* cubic MnInF3 [Pm-3m, cubic]: r2SCAN+U F 2p electron count per atom (filled states) 5.7, centroid of the occupied F 2p PDOS (E_VBM = 0) -4.05 eV
* orthorhombic LaPd2Au10 [Fmmm, orthorhombic]: DFT (r2SCAN) Au 5d electron count per atom (filled states) 9.7, occupied Au 5d band centre relative to EF -4.23 eV
* orthorhombic CsSmCdSe3 [Cmcm, orthorhombic]: r2SCAN+rVV10 Cs 5p electron count per atom (filled states) 6.0, centroid of the occupied Cs 5p PDOS (E_VBM = 0) -7.84 eV, Sm 5d electron count per atom (filled states) 1.9, Cd 4d electron count per atom (filled states) 10, centroid of the occupied Cd 4d PDOS (E_VBM = 0) -8.03 eV, Se 4p electron count per atom (filled states) 4.9
* orthorhombic La6Mg5Ga [Cmmm, orthorhombic]: DFT (r2SCAN) La 5d electron count per atom (filled states) 2.6, occupied La 5d band centre relative to EF -1.19 eV, La 4f electron count per atom (filled states) 0.1, occupied La 4f band centre relative to EF -0.69 eV, Ga 4s electron count per atom (filled states) 1.3, occupied Ga 4s band centre relative to EF -5.87 eV
* monoclinic Sr2Pb2HoCu3O8 [P2_1/c, monoclinic]: r2SCAN+U Pb 6s electron count per atom (filled states) 1.7, centroid of the occupied Pb 6s PDOS (E_VBM = 0) -6.38 eV, Pb 6p electron count per atom (filled states) 1.3, centroid of the occupied Pb 6p PDOS (E_VBM = 0) -3.17 eV, Ho 5d electron count per atom (filled states) 1.2, centroid of the occupied Ho 5d PDOS (E_VBM = 0) -3.67 eV
* orthorhombic DyNpPo4 [Imm2, orthorhombic]: r2SCAN+rVV10 Po 6p electron count per atom (filled states) 4.3, occupied Po 6p band centre relative to EF -2.23 eV
* hexagonal BaAuIn [P-62m, hexagonal]: DFT (r2SCAN) In 5p electron count per atom (filled states) 2.5, occupied In 5p band centre relative to EF -2.14 eV
* MgZrPt2Sb2 [I-42d]: DFT (r2SCAN) Sb 5p electron count per atom (filled states) 3.8, centroid of the occupied Sb 5p PDOS (E_VBM = 0) -3.97 eV
* SrNi5Si3 [Cmcm]: DFT (r2SCAN) Ni 3d electron count per atom (filled states) 8.9, occupied Ni 3d band centre relative to EF -2.26 eV, Si 3p electron count per atom (filled states) 3.2, occupied Si 3p band centre relative to EF -3.77 eV
* cubic Ti6PtBi [Pm-3, cubic]: DFT (r2SCAN) Ti 3d electron count per atom (filled states) 3.0, occupied Ti 3d band centre relative to EF -1.29 eV, Pt 5d electron count per atom (filled states) 8.8, occupied Pt 5d band centre relative to EF -3.91 eV, Bi 6s electron count per atom (filled states) 1.6, occupied Bi 6s band centre relative to EF -12.32 eV
* Sc3VO6 [R-3]: r2SCAN+U Sc 3d electron count per atom (filled states) 1.2, centroid of the occupied Sc 3d PDOS (E_VBM = 0) -4.62 eV, V 3d electron count per atom (filled states) 3.1, centroid of the occupied V 3d PDOS (E_VBM = 0) -2.55 eV, O 2p electron count per atom (filled states) 5.0, centroid of the occupied O 2p PDOS (E_VBM = 0) -4.20 eV
* C7H17NO2Si [P21]: r2SCAN+rVV10 N 2p electron count per atom (filled states) 4.0, centroid of the occupied N 2p PDOS (E_VBM = 0) -6.87 eV, H 1s electron count per atom (filled states) 0.7, centroid of the occupied H 1s PDOS (E_VBM = 0) -5.45 eV, Si 3p electron count per atom (filled states) 1.9, centroid of the occupied Si 3p PDOS (E_VBM = 0) -3.74 eV
* hexagonal Na3Eu3GaSb4 [P6_3mc, hexagonal]: r2SCAN+rVV10 Eu 5d electron count per atom (filled states) 1.5, Eu 4f electron count per atom (filled states) 6.9, occupied Eu 4f band centre relative to EF -0.32 eV, Ga 4s electron count per atom (filled states) 1.0, occupied Ga 4s band centre relative to EF -7.63 eV, Ga 4p electron count per atom (filled states) 2.0
* RhPtGe2 [Pmn21]: DFT (r2SCAN) Ge 4p electron count per atom (filled states) 2.6, occupied Ge 4p band centre relative to EF -4.23 eV
* monoclinic BiCdSe2Br [C2/m, monoclinic]: r2SCAN+rVV10 Bi 6s electron count per atom (filled states) 1.9, centroid of the occupied Bi 6s PDOS (E_VBM = 0) -10.15 eV, Bi 6p electron count per atom (filled states) 2.3, Cd 4d electron count per atom (filled states) 10, centroid of the occupied Cd 4d PDOS (E_VBM = 0) -7.95 eV, Se 4p electron count per atom (filled states) 4.7
* triclinic copper pyrovanadate (Cu2V2O7) [P-1, triclinic]: DFT (r2SCAN) Cu 3d electron count per atom (filled states) 9.1, centroid of the occupied Cu 3d PDOS (E_VBM = 0) -2.01 eV, V 3d electron count per atom (filled states) 2.9, centroid of the occupied V 3d PDOS (E_VBM = 0) -3.86 eV, O 2p electron count per atom (filled states) 4.9, centroid of the occupied O 2p PDOS (E_VBM = 0) -3.20 eV